DFT results

second transition state for Mo–O bond cleavage in MoO2(OH)-OMoO2OH (MoO3 cluster model) by H3PO4 in aqueous solution, no further explicit waters, etchant at 1 mol/L, a path on which the metal first binds the new group; at this point: H transfer / ωB97M-V/SMD//B3LYP-D4 / Wiberg bond index of the Mo–O bond to the leaving group: 0.33 / central Mo atomic charge (IAO): 1.93 e / partial charge on the leaving oxygen from intrinsic atomic orbital analysis: -0.81 e